Q: What does r2SCAN give for an In atom (bonded to 5 O; to 6 O without the defect; 3.89 Å from the defect) at interstitial H (charge -1; as H on metal; nearest metals Ga at 1.6 Å, In at 2.0 Å, Ga at 2.9 Å, Ga at 3.1 Å and Ga at 3.1 Å) in InGaZnO4 (amorphous, low density, 5.24 g/cm³) (remark: not checked against measurements; a learned potential made the glass; usually not the lowest form at this charge; without the cell's charged background, about 0.2 eV higher per unit of positive charge; with the core hole its sign may differ)?
A: The initial-state In 1s binding energy relative to the average for indium in the defect-free film is -0.01 eV and the initial-state indium 1s core-electron binding energy minus that of the same atom without the defect is -0.05 eV.

Q: What does r2SCAN give for an In atom (with a share of the trapped electrons; neighbours O at 2.09, 2.26, 2.29 and 2.35 Å; nearest metal Ga at 2.75 Å; 3.53 Å from the defect) at interstitial H (charge -1; as a hydroxyl; nearest metals In at 2.6 Å, Ga at 2.8 Å, Ga at 2.8 Å, In at 2.9 Å and Ga at 3.0 Å) in non-crystalline In-Ga oxide of metal composition In:Ga = 3:1 (remark: not checked against measurements; a learned potential made the glass; it may ionize in a larger cell; metals trap two of the electrons, and in HSE06 such forms are almost never as stable as charge +1; without the cell's charged background, about 0.2 eV higher per unit of positive charge; with the core hole its sign may differ)?
A: The initial-state In 1s binding energy relative to the average for indium in the defect-free film is 0.23 eV and the initial-state indium 1s core-electron binding energy minus that of the same atom without the defect is -0.13 eV.

Q: What does r2SCAN give for an In atom (neighbours O at 2.07, 2.08, 2.12, 2.13 and 2.27 Å; nearest metal In at 3.21 Å) in In-Ga-Zn oxide (amorphous, 3:1:1 metal atomic ratio) (non-defective cell, melt-quench realization 2) (remark: not checked against measurements; a learned potential made the glass)?
A: The initial-state In 1s binding energy relative to the average for indium in the defect-free film is -0.16 eV.

Q: What does r2SCAN give for an In atom (bonded to 6 O; to 5 O without the defect; 2.34 Å from the defect) at interstitial H (charge -1; as a hydroxyl; nearest metals In at 2.3 Å, Zn at 2.4 Å, In at 2.5 Å, Zn at 2.5 Å and In at 2.7 Å) in amorphous In-Ga-Zn oxide (In:Ga:Zn = 4:1:1) (remark: not checked against measurements; a learned potential made the glass; it may ionize in a larger cell; metals trap two of the electrons, and in HSE06 such forms are almost never as stable as charge +1; without the cell's charged background, about 0.2 eV higher per unit of positive charge; with the core hole its sign may differ)?
A: The initial-state In 1s binding energy relative to the average for indium in the defect-free film is -0.18 eV and the initial-state indium 1s core-electron binding energy minus that of the same atom without the defect is -0.05 eV.